Within r2SCAN meta-GGA, K2MgSb (P4/nmm) is found to have a least plasma energy over polarisations of 0.52 eV, a ratio of the second-greatest to the greatest of the three principal plasma energies of 1, a share of sunlight that a flat surface absorbs of 74 %, a transmittance of daylight through a film 200 nm thick of 6 %, a plasmonic quality −ε1/ε2 at 555 nm of 0.00 and a reflectance at 555 nm of 18 %.
HfZrN2 (R-3m) (wavelength: 633, thickness: 10) was studied in r2SCAN meta-GGA, where its least plasma energy over polarisations equals 2.61 eV, its ratio of the second-greatest to the greatest of the three principal plasma energies equals 1, its reflectance at 633 nm equals 64 %, its plasmonic quality −ε1/ε2 at 633 nm equals 0.17, its lightness L* equals 85 and its redness a* equals -4.
Within r2SCAN meta-GGA, hexagonal ordered Rb₀.₂₅K₀.₇₅Si₂ (P6/mmm) is found to have a least plasma energy over polarisations of 1.48 eV, a ratio of the second-greatest to the greatest of the three principal plasma energies of 1, a share of sunlight that a flat surface absorbs of 55 %, a transmittance of daylight through a film 10 nm thick of 92 %, a plasmonic quality −ε1/ε2 at 633 nm of 0.00 and a reflectance at 633 nm of 9 %.
Within r2SCAN meta-GGA, orthorhombic F₂Mo₃O₇ (Amm2) (wavelength: 555, thickness: 200) is found to have a least plasma energy over polarisations of 2.06 eV, a ratio of the second-greatest to the greatest of the three principal plasma energies of 0.86, a width of the clear window above the lowest plasmon of 0.95 eV, a reflectance at 555 nm of 8 %, a plasmonic quality −ε1/ε2 at 555 nm of 0.00 and a lightness L* of 41.
rhombohedral AgTe₃ (silver telluride) (R3̄m) (wavelength: 633, thickness: 10) was studied in r²SCAN+rVV10, where its least plasma energy over polarisations equals 6.14 eV, its ratio of the second-greatest to the greatest of the three principal plasma energies equals 0.80, its reflectance at 633 nm equals 88 %, its plasmonic quality −ε1/ε2 at 633 nm equals 2.24, its lightness L* equals 95 and its redness a* equals 0.00.
tetragonal InO₆Sb₂ (P4₂/mnm) was studied in r²SCAN+rVV10, where its least plasma energy over polarisations equals 2.60 eV, its ratio of the second-greatest to the greatest of the three principal plasma energies equals 1, its share of sunlight that a flat surface absorbs equals 71 %, its transmittance of daylight through a film 10 nm thick equals 94 %, its plasmonic quality −ε1/ε2 at 633 nm equals 0.00 and its reflectance at 633 nm equals 3 %.
Within r2SCAN meta-GGA, cubic NaLa₃O₄ (sodium lanthanum oxide) (Pm3̄m) is found to have a least plasma energy over polarisations of 4.77 eV, a ratio of the second-greatest to the greatest of the three principal plasma energies of 1, a share of sunlight that a flat surface absorbs of 41 %, a transmittance of daylight through a film 10 nm thick of 91 %, a plasmonic quality −ε1/ε2 at 633 nm of 1.84 and a reflectance at 633 nm of 65 %.
Within DFT (PBEsol), cubic Li₇MgCu₄Ge₄ (lithium magnesium copper germanide) (P4̄3m) (wavelength: 633, thickness: 10) is found to have a least plasma energy over polarisations of 6.09 eV, a ratio of the second-greatest to the greatest of the three principal plasma energies of 1, a width of the clear window above the lowest plasmon of 0.30 eV, a reflectance at 633 nm of 9 %, a plasmonic quality −ε1/ε2 at 633 nm of 0.00 and a lightness L* of 52.
Within r2SCAN meta-GGA, monoclinic N₃O₈Ti₇ (C2/m) is found to have a least plasma energy over polarisations of 0.88 eV, a ratio of the second-greatest to the greatest of the three principal plasma energies of 0.60, a share of sunlight that a flat surface absorbs of 65 %, a transmittance of daylight through a film 200 nm thick of 9 %, a plasmonic quality −ε1/ε2 at 555 nm of 0.00 and a reflectance at 555 nm of 13 %.
BaTa3O8 (Cmmm) was studied in r2SCAN meta-GGA, where its least plasma energy over polarisations equals 0.93 eV, its ratio of the second-greatest to the greatest of the three principal plasma energies equals 0.39, its share of sunlight that a flat surface absorbs equals 67 %, its transmittance of daylight through a film 10 nm thick equals 97 %, its plasmonic quality −ε1/ε2 at 633 nm equals 0.00 and its reflectance at 633 nm equals 6 %.
Within r2SCAN meta-GGA, rhombohedral Ge₂N₈Ti₅ (R3̄m) is found to have a least plasma energy over polarisations of 0.20 eV, a ratio of the second-greatest to the greatest of the three principal plasma energies of 1, a share of sunlight that a flat surface absorbs of 44 %, a transmittance of daylight through a film 10 nm thick of 79 %, a plasmonic quality −ε1/ε2 at 800 nm of 4.25 and a reflectance at 800 nm of 85 %.
Within r2SCAN meta-GGA, orthorhombic RbBa₃O₂ (rubidium barium oxide) (Cmcm) is found to have a least plasma energy over polarisations of 1.09 eV, a ratio of the second-greatest to the greatest of the three principal plasma energies of 0.88, a share of sunlight that a flat surface absorbs of 52 %, a transmittance of daylight through a film 10 nm thick of 92 %, a plasmonic quality −ε1/ε2 at 633 nm of 1.03 and a reflectance at 633 nm of 44 %.
Cs8O (I4/m) was studied in r2SCAN meta-GGA, where its least plasma energy over polarisations equals 1.58 eV, its ratio of the second-greatest to the greatest of the three principal plasma energies equals 0.56, its share of sunlight that a flat surface absorbs equals 51 %, its transmittance of daylight through a film 200 nm thick equals 10 %, its plasmonic quality −ε1/ε2 at 555 nm equals 0.24 and its reflectance at 555 nm equals 26 %.
Within r2SCAN meta-GGA, Rb11Ag3O5 (R3m) (wavelength: 633, thickness: 10) is found to have a least plasma energy over polarisations of 0.00 eV, a ratio of the second-greatest to the greatest of the three principal plasma energies of 1, a width of the clear window above the lowest plasmon of 1.02 eV, a reflectance at 633 nm of 8 %, a plasmonic quality −ε1/ε2 at 633 nm of 0.00 and a lightness L* of 30.
Within r2SCAN meta-GGA, tetragonal Rb₂LiCu₅Se₆ (rubidium lithium copper selenide) (P4̄m2) is found to have a least plasma energy over polarisations of 2.16 eV, a ratio of the second-greatest to the greatest of the three principal plasma energies of 1, a share of sunlight that a flat surface absorbs of 63 %, a transmittance of daylight through a film 200 nm thick of 9 %, a plasmonic quality −ε1/ε2 at 555 nm of 0.00 and a reflectance at 555 nm of 7 %.
Within r2SCAN meta-GGA, layered LiTiO2 (R-3m) is found to have a least plasma energy over polarisations of 0.08 eV, a ratio of the second-greatest to the greatest of the three principal plasma energies of 1, a share of sunlight that a flat surface absorbs of 62 %, a transmittance of daylight through a film 10 nm thick of 97 %, a plasmonic quality −ε1/ε2 at 633 nm of 0.00 and a reflectance at 633 nm of 35 %.
Within r²SCAN+rVV10, La8Mg2P3S6 (P2/m) is found to have a least plasma energy over polarisations of 1.16 eV, a ratio of the second-greatest to the greatest of the three principal plasma energies of 0.98, a share of sunlight that a flat surface absorbs of 48 %, a transmittance of daylight through a film 200 nm thick of 5 %, a plasmonic quality −ε1/ε2 at 555 nm of 0.00 and a reflectance at 555 nm of 10 %.
Within r2SCAN meta-GGA, cubic Li₅Cu₁₂Al₁₂ intermetallic (I4̄3m) (wavelength: 1240, thickness: 10) is found to have a least plasma energy over polarisations of 3.43 eV, a ratio of the second-greatest to the greatest of the three principal plasma energies of 1, a reflectance at 1240 nm of 82 %, a plasmonic quality −ε1/ε2 at 1240 nm of 0.62, a lightness L* of 87 and a redness a* of 6.
Within r²SCAN+rVV10, LaCuPO (P4/nmm) is found to have a least plasma energy over polarisations of 0.67 eV, a ratio of the second-greatest to the greatest of the three principal plasma energies of 1, a share of sunlight that a flat surface absorbs of 63 %, a transmittance of daylight through a film 10 nm thick of 57 %, a plasmonic quality −ε1/ε2 at 1064 nm of 0.74 and a reflectance at 1064 nm of 65 %.
tetragonal MgZr₂N₃ (magnesium zirconium nitride) (I4₁/amd) was studied in r2SCAN meta-GGA, where its least plasma energy over polarisations equals 3.87 eV, its ratio of the second-greatest to the greatest of the three principal plasma energies equals 1, its share of sunlight that a flat surface absorbs equals 49 %, its transmittance of daylight through a film 200 nm thick equals 10 %, its plasmonic quality −ε1/ε2 at 555 nm equals 0.00 and its reflectance at 555 nm equals 9 %.
SiC2 (Pbam) was studied in r²SCAN+rVV10, where its least plasma energy over polarisations equals 0.56 eV, its ratio of the second-greatest to the greatest of the three principal plasma energies equals 0.49, its share of sunlight that a flat surface absorbs equals 67 %, its transmittance of daylight through a film 10 nm thick equals 88 %, its plasmonic quality −ε1/ε2 at 1064 nm equals 1.72 and its reflectance at 1064 nm equals 38 %.
trigonal Ca₄Sc₂O₅ (calcium scandium oxide) (P3̄m1) was studied in r2SCAN meta-GGA, where its least plasma energy over polarisations equals 0.95 eV, its ratio of the second-greatest to the greatest of the three principal plasma energies equals 1, its share of sunlight that a flat surface absorbs equals 44 %, its transmittance of daylight through a film 200 nm thick equals 0.00 %, its plasmonic quality −ε1/ε2 at 555 nm equals 0.99 and its reflectance at 555 nm equals 53 %.
CdB4N4 (P-6m2) was studied in r²SCAN+rVV10, where its least plasma energy over polarisations equals 0.23 eV, its ratio of the second-greatest to the greatest of the three principal plasma energies equals 1, its share of sunlight that a flat surface absorbs equals 65 %, its transmittance of daylight through a film 10 nm thick equals 68 %, its plasmonic quality −ε1/ε2 at 1550 nm equals 4.36 and its reflectance at 1550 nm equals 64 %.
Within r²SCAN+rVV10, monoclinic In₃Ta₂O₆ (indium tantalum oxide) (C2/m) is found to have a least plasma energy over polarisations of 0.37 eV, a ratio of the second-greatest to the greatest of the three principal plasma energies of 0.97, a share of sunlight that a flat surface absorbs of 39 %, a transmittance of daylight through a film 10 nm thick of 77 %, a plasmonic quality −ε1/ε2 at 633 nm of 1.49 and a reflectance at 633 nm of 60 %.